## monoclinic Al2Ge2O7 (P21/c, monoclinic)
HSE06 hybrid DFT results
clamped-ion dielectric permittivity ε(∞): 2.92
refractive index (RI): 1.71
n_max − n_min: 0.032
sub-gap reflectivity R: 0.068
electronic polarisability: 11.6 Å³ per formula unit

## Ba2YScO5 (Cmc21)
r2SCAN meta-GGA results
maximum longitudinal piezoelectric stress coefficient: 0.95 C/m²
max. longitudinal piezo coefficient d: 26.9 pC/N
largest piezoelectric shear constant d: 27.7 pC/N
hydrostatic d coefficient magnitude: 17.8 pC/N
largest longitudinal piezoelectric voltage constant: 154 mV m/N
highest electromechanical coupling constant K² (thickness mode): 8.5 %

## hexagonal Mn3Al10 (P63/mmc, hexagonal), Mn 2p, reference: ferromagnetic MnP, in space group 62
r2SCAN meta-GGA results
E_B referred to the Fermi level: 638.27 eV
binding energy shift ΔE_B: -0.43 eV
core-level shift in the initial-state approximation: -0.67 eV
screening contribution to the core-level shift: 0.24 eV

## CaPt(BO3)2 (R-3), at 300 K
r2SCAN meta-GGA results
cutoff frequency for 50% of the phonon heat transport in 100 nm grains: 100 cm-1
cutoff frequency for 90% of the phonon heat transport in 100 nm grains: 208 cm-1

## trigonal RbCu3Se2 (P-3m1, trigonal), evaluated at temperature T = 300 K
r2SCAN+rVV10 results
κ_L ∥ a (within one 100 nm grain): 1.4 W/(m K)
b-axis lattice thermal conductivity of a single 100 nm grain: 1.4 W/(m K)
single-grain lattice thermal conductivity κ_l (c axis, 100 nm grain): 0.95 W/(m K)

## PdSe2Br6 (P-1)
r2SCAN+rVV10 results
vib. free energy (50 K): 20 meV/atom
vib. free energy (100 K): 12 meV/atom
vib. free energy (200 K): -19 meV/atom
vib. free energy (298 K): -60 meV/atom
vib. free energy (600 K): -233 meV/atom
vib. free energy (1000 K): -520 meV/atom

## orthorhombic CaAlPO (Pmc21, orthorhombic)
r2SCAN meta-GGA results
remark: without LO-TO splitting
highest-frequency Γ mode without LO–TO splitting: 674 cm-1

## RhSi3P3 (P21), electrons
HSE06 with spin–orbit coupling results
largest ratio of power factor to scattering time at 300 K: 17 ×10¹⁰ W/(m K² s)
largest ratio of power factor to scattering time at 600 K: 38 ×10¹⁰ W/(m K² s)
largest ratio of power factor to scattering time at 900 K: 51 ×10¹⁰ W/(m K² s)